First-principles data

H2Ti6O13 (C2/m, #12), neutral V_Ti (site 2 of 3), 42 atoms per supercell
functional: GAM
net spin moment of the cell: 2 μB
largest spin moment on one atom: 0.676 μB

K2HTiF7 (P21/m), Bi substituting for Ti, 1 in 4
functional: BEEF-vdW
net spin moment of the cell: 1.001 μB
largest spin moment on one atom: 0.245 μB

HfSn2SiO8 (I-4m2), neutral Si vacancy, 48-atom cell
functional: r2SCAN-L
net spin moment of the cell: 4 μB
largest spin moment on one atom: 0.629 μB

CoPt3 (Pm-3m, #221), Cr_Co, 1 in every 8 substituted
functional: HSE12
remark: doubtful
net spin moment of the cell: 29.3 μB

Ca2MnSbO6 (P21/m, #11), Zn_Mn, 1 in every 4 substituted
functional: r2SCAN+rVV10
remark: not the ground state
net spin moment of the cell: 11 μB
largest spin moment on one atom: 3.392 μB

Ba2ZnAsSb (P21/m, #11), Se_As, Se doping level: 12.5%
functional: DFT-PBEsol
remark: doubtful
net spin moment of the cell: 0.477 μB
largest spin moment on one atom: 0.013 μB

LiNbO2 (R3m, #160), Mo_Nb, 1 in every 13 substituted
functional: DFT-r2SCAN
net spin moment of the cell: 1 μB
largest spin moment on one atom: 0.286 μB

CdAlSbSe (R3m, #160), Sn_Sb, 1 in every 16 substituted
functional: DFT-r2SCAN
remark: doubtful
net spin moment of the cell: 0.500 μB
largest spin moment on one atom: 0.062 μB

BaTiAs2O8 (P-3, #147), Sn_As, 1 in every 6 substituted
functional: DFT-r2SCAN
net spin moment of the cell: 1 μB
largest spin moment on one atom: 0.613 μB

CsFeGaF6 (P312, #149), neutral Ga_i, 27 atoms per supercell
functional: DFT-r2SCAN
remark: doubtful: the moment doesn't fit the electron count, so bands are partly filled on this k-mesh
net spin moment of the cell: 12.43 μB
largest spin moment on one atom: 3.571 μB

Ta3WCo8 (P3m1, #156), neutral V_Co (site 3 of 4), 36 atoms per supercell
functional: DFT-PBEsol
remark: doubtful
net spin moment of the cell: 4.358 μB

MnPd9Au2 (P4/mmm), Ag substituting for Au, 1 in 4
functional: WC
remark: doubtful
net spin moment of the cell: 9.992 μB

K2MgC2O6 (R-3m, #166), neutral V_C, 44 atoms per supercell
functional: DFT-r2SCAN
net spin moment of the cell: 4 μB
largest spin moment on one atom: 1.219 μB

zincblende CdS (F-43m, #216), C_S, 1 in every 16 substituted
functional: DFT-HSE06
net spin moment of the cell: 2 μB
largest spin moment on one atom: 0.665 μB

Sc3In3Ga2N8 (Cm, #8), neutral V_In (site 2 of 3), 48 atoms per supercell
functional: DFT (LDA)
remark: doubtful: the moment doesn't fit the electron count, so bands are partly filled on this k-mesh
net spin moment of the cell: 1.385 μB
largest spin moment on one atom: 0.419 μB

Ba2OTe (P4/nmm, #129), Sb_Te, Sb doping level: 12.5%
functional: LAK
net spin moment of the cell: 1 μB
largest spin moment on one atom: 0.269 μB

GaAl7P8 (P-42m, #111), neutral V_Al (site 3 of 4), 64 atoms per supercell
functional: DFT-PBEsol
net spin moment of the cell: 2.985 μB
largest spin moment on one atom: 0.311 μB

Mg2C (Fm-3m), Y substituting for Mg, 1 in 32
functional: DFT-PBEsol
remark: doubtful: the moment doesn't fit the electron count, so bands are partly filled on this k-mesh
net spin moment of the cell: 0.763 μB
largest spin moment on one atom: 0.020 μB

Zn3Se2Te (I-4m2, #119), Bi_Se, 1 in every 10 substituted
functional: r2SCAN+D3(BJ)-ATM
net spin moment of the cell: 0.928 μB
largest spin moment on one atom: 0.207 μB

WSnS4 (P-3m1), neutral S-on-W antisite, 48-atom cell
functional: rev-vdW-DF2
remark: doubtful: the moment doesn't fit the electron count, so bands are partly filled on this k-mesh
net spin moment of the cell: 0.871 μB
largest spin moment on one atom: 0.128 μB

hexagonal Mg3BN3, As_Mg (4-fold site), 1 in every 18 substituted
functional: vdW-DF2
remark: doubtful: the moment doesn't fit the electron count, so bands are partly filled on this k-mesh
net spin moment of the cell: 0.875 μB
largest spin moment on one atom: 0.273 μB

YScIn2N4 (P2/m, #10), neutral V_N (next to 3 In, 2 Sc and 1 Y), 32 atoms per supercell
functional: DFT-HSE06
remark: doubtful: the k-mesh, or the interpolation on it, may be too coarse
net spin moment of the cell: 0.000 μB
largest spin moment on one atom: 0.000 μB

Ba2Ca2As2O (I4/mmm, #139), Ge_As, 1 in every 10 substituted
functional: DFT-r2SCAN
net spin moment of the cell: 1 μB
largest spin moment on one atom: 0.430 μB

NaBa2Ni3O6 (Fmmm, #69), neutral V_Ba (8-fold site), 24 atoms per supercell
functional: HISS
net spin moment of the cell: 4 μB